monoclinic Mg<sub>2</sub>Rh<sub>2</sub>Ge (space group C2/m) by r2SCAN meta-GGA -> calculated energy band gap 0.0 eV
orthorhombic CdScInO<sub>4</sub> (space group Imma) by r2SCAN meta-GGA -> one-third of the trace of the high-frequency dielectric tensor 4.219, directionally averaged long-wavelength refractive index 2.054